crystal, space group, system, method, remark, result
V2SrC2, "P4mm, tetragonal", NM calculation, DFT (PBEsol), doubtful: it includes the strain energy of another functional's geometry, ΔE with respect to the FM-initialized state 0.98 meV per V atom
ZnSnO2, "P3m1, trigonal", -, DFT (PBEsol), -, calculated bandgap 0.00 eV
MoSSe, -, "2D form, uniaxial strain εyy = +0.75%, y in-plane and ⊥ shortest lattice vector", DFT (PBEsol), -, mean nearest-neighbour (NN) spacing 2.435 angstrom; vertical distance between the top and bottom atoms 3.218 angstrom; minimum first-shell distance around Mo 2.397 angstrom; longest Mo bond length in the first coordination shell 2.516 angstrom; in-plane transverse strain -0.161 %
Mg4Cd3S4Se3, "R3m, rhombohedral", biaxially strained by -2.4% in the (11-20) plane, DFT (PBEsol), -, calculated bandgap 1.16 eV
zinc-blende ZnS, "F-43m, cubic", biaxially strained by -1.2% in the (001) plane, DFT (PBEsol), -, lowest optical phonon frequency at Γ (imaginary shown as negative) 283.6 cm-1
AlY3O6, "R3, rhombohedral", -, DFT (PBEsol), -, calculated lowest direct band-gap energy E_dir 4.648 eV
VTiZr2C4, "Pmmm, orthorhombic", +2% strain applied along the [100] axis, SevenNet-l3i5 (machine-learned potential), -, elastic strain energy 5.337 meV/atom; uniaxial stress (tension positive) 7.373 GPa
ZnMnO3, "R32, rhombohedral", biaxially strained by -1.5% in the (0001) plane, DFT (PBEsol), -, total magnetic moment per atom 0.00 Bohr magnetons per atom
Na2SO, "P31m, trigonal", -, DFT (PBE), -, V/N 18.0 Å3/atom
Cd4Mg2S3Te3, "P3m1, trigonal", -, DFT (LDA), -, conduction-band effective mass 0.11 m0
B5N2Sb2As, "C2, monoclinic", -, DFT (PBEsol), -, conduction-band effective mass 0.27 m0
YRu2Si2, I4/mmm, -, vdW-DF2, doubtful: it includes the strain energy of another functional's geometry, ΔHf -0.67 eV per atom